{"formula": "Nb2AsP", "sg": "Imm2", "case": "uniaxially strained by +1% along [100]", "xc": "DFT (PBE)", "energy relative to the unstrained cell [meV/atom]": 1.162, "uniaxial stress, positive in tension [GPa]": 2.154}
{"formula": "ε-Ti2N", "sg": "P42/mnm", "case": "-1.5% uniaxial strain along [100]", "xc": "GFN1-xTB (tight binding)", "remark": "without LO-TO splitting", "highest zone-center phonon [cm-1]": 327}
{"formula": "Ni3Cu3Sn2", "sg": "Amm2", "xc": "optB88-vdW", "density of states within about 0.2 eV of the Fermi level [states/eV per atom]": 0.514}
{"formula": "Mn2Fe3PtNi4", "sg": "P4mm", "xc": "DFT (LDA)", "magnetic moment [μB/atom]": 1.78}
{"formula": "hexagonal Laves phase TiFe2", "case": "(0001) in-plane biaxial strain of -1.6%", "xc": "EAM (force field)", "energy relative to the unstrained cell [meV/atom]": 7.255, "mean in-plane stress, positive in tension [GPa]": -5.623}
{"formula": "Sr2HfSnO6", "sg": "Fm-3m", "xc": "MACE-MPA-0 (machine-learned potential)", "remark": "without LO-TO splitting", "highest zone-center phonon [cm-1]": 789}
{"formula": "Cs2HfPAs", "sg": "Immm", "xc": "DFT (PBE)", "density [g/cm³]": 4.454, "mean distance to the nearest neighbour [Å]": 2.967, "lattice constant a [Å]": 5.122, "lattice constant b [Å]": 5.276, "lattice constant c [Å]": 15.18, "mean distance from the Hf site to its 4 nearest neighbours [Å]": 2.600}
{"formula": "FeCo3", "sg": "Pmmm", "case": "ε = +2% along [010], all other strain components zero", "xc": "EAM (force field)", "energy relative to the unstrained cell [meV/atom]": 2.740, "uniaxial stress, positive in tension [GPa]": 3.788}
{"formula": "Sr2ZrTiO6", "sg": "Amm2", "xc": "DFT (PBE)", "lowest optical phonon at the zone centre (negative if imaginary) [cm⁻¹]": -257.3}
{"formula": "FeCrSiGe", "sg": "P2_1", "case": "(100) in-plane biaxial strain of +1%", "xc": "DFT (PBEsol)", "volume [Å³/atom]": 12.1}
{"formula": "InGa3P4", "sg": "Pm", "xc": "PBE0@PBE", "computed band gap [eV]": 2.35}
{"formula": "HfO2", "sg": "Pbcn", "xc": "hybrid DFT (HSE06)", "computed band gap [eV]": 6.44, "observed": "HfO2 (monoclinic, P21/c): band gap 5.7 eV"}